First-principles data

crystal & space group & system & theory & remark & result \\
\hline
substitutional Cu at the Si site 2.1 Å below the Sc-terminated ScSi(010) surface & - & axes c < a < b & rev-vdW-DF2 & this method missed its lab check on pure metals; run without spin, though it may be magnetic & formation energy of substitutional Cu on the Si site (referenced to the elemental solids) 1.08 eV \\
reaction Co(iPr-amd)2(g) + AlI3(g) → CoAl(s) + 2 CH3CN(g) + 7/2 C2H4(g) + 2 HCN(g) + 3/2 I2(g) + 3 CH4(g) & - & iPr-amd: N,N'-diisopropylacetamidinate & r²SCAN+rVV10//rev-vdW-DF2 & this method missed its lab check, putting depositions too far uphill & electronic reaction energy ΔEr 9.33 eV; free energy of reaction, ΔGr, at 200 °C and a partial pressure of 1 bar for each gas 0.99 eV; free energy of reaction, ΔGr, at 300 °C and a partial pressure of 1 bar for each gas -0.56 eV; free energy of reaction, ΔGr, at 400 °C and a partial pressure of 1 bar for each gas -2.08 eV \\
Cu2O(100) with 5.6 bridging OH per nm² (a model of copper's native oxide), carrying the product of O-H* + Ru(PhEt)(Et-chd) → O-Ru(PhEt)(Et-chd·H)* & - & reaction Ru(PhEt)(Et-chd·H)* + H2 → RuH(PhEt)* + Et-chd·H2, 1.43 nm² cell & HSE06-D3(BJ)//r²SCAN+rVV10 & not checked against measurements; the gaseous product is hardly bound there; the path was followed in a higher electronic state & reaction energy from the separated reactants to the adsorbed products -0.04 eV \\
hydroxylated β-Ga₂O₃(010) surface with 5.8 terminal and 5.8 bridging OH groups per nm² & - & band of the O-H stretch of weakly hydrogen-bonded OH bonded to Ga (2 modes per cell), cell area 1.4 nm² & GGA-PBEsol & not checked against measurements; rough, from few k-points & in-plane IR intensity per cell (x + y) 230 km/mol \\
gallium phosphide (GaP) & - & Va(Ga)-Al(Ga), lowest-energy structure on the migration pathway & HSE06 hybrid DFT & a rival form or path lies close; not checked against measurements & diagonal component of the isotropic elastic dipole tensor, P11 = P22 = P33 (charge state -3, EF at VBM, positive for lattice expansion) -6.3 eV \\
cubic rhodium metal (Rh) & Fm3̄m & biaxial tension, εxx = εyy, σzz = 0, z ⊥ (110) & r2SCAN meta-GGA & run without spin, though a magnetic state lies lower at the highest stress & εzz at εxx = εyy = 0.8% -0.5 %; εzz at εxx = εyy = 2% -1.1 %; εzz at εxx = εyy = 4% -2.0 %; εzz at εxx = εyy = 6% -2.9 %; εzz at εxx = εyy = 8% -3.6 % \\
an O vacancy with added H near the interface of amorphous HfO2 on amorphous In2O3 & - & 5.4 Å into the amorphous HfO2 from interface 1 & r2SCAN meta-GGA & one site in one model; a nearby site is lower; a lower state of another sort isn't counted; a lower structure may be missing; the passivant doesn't stay bonded at the defect; includes a wider rearrangement of the stack; not checked against measurements & E_reaction (passivation, H₂ reservoir) at EF = E_midgap of amorphous In₂O₃, negative for exothermic -2.80 eV \\
gaseous GeCp(OH) & - & name: (cyclopentadienyl)(hydroxo)germanium & ωB97M-V//ωB97X-D3(BJ) & - & C 2p character of the vertically ionized orbital 81 %; Ge 4p character of the vertically ionized orbital 12 %; r_rms of the orbital vacated on vertical ionisation 1.9 Å \\
O at the coincidence interface of Ir(111) with Ti(0001) & - & one solute atom per 1.02 nm², matched at 16:13 surface cells, rotated by 13.9°, Ti strained by 2.7% and 2.7% & r2SCAN meta-GGA & not checked against measurements; an idealized interface, with no sites tried inside the Ti; the interface's composition is only metastable; a lower structure may exist; a lower, rearranged form isn't counted; the conductor would break within itself first & energy of segregation to the free titanium fracture surface from substitutional solution in bulk iridium (negative when exothermic) -7.98 eV \\
tetragonal tungsten disilicide (WSi₂) & I4/mmm & C11b structure, uniaxial strain perpendicular to (001), in-plane lattice parameters fixed & r2SCAN meta-GGA & past the first instability in r2SCAN & true tensile stress at 12% strain 38.0 GPa; true tensile stress at 15% strain 39.5 GPa; true tensile stress at 18% strain 39.2 GPa; true tensile stress at 21% strain 37.2 GPa \\
Hf(NMe2)4 adsorbed on β-Si3N4(0001) with 6.0 NH2 and 6.0 NH per nm² & - & molecular adsorption, coverage 0.67 nm⁻² & HSE06-D3//r²SCAN+rVV10 & not checked against measurements & energy of adsorption, negative when adsorption is favorable -0.95 eV \\
gaseous PtI4 & - & name: platinum tetraiodide & PBE0-D3(BJ)//ωB97X-D3(BJ) & not checked against measurements & adiabatic ionisation energy to the rearranged cation 8.27 eV; adiabatic electron affinity Eea 4.21 eV \\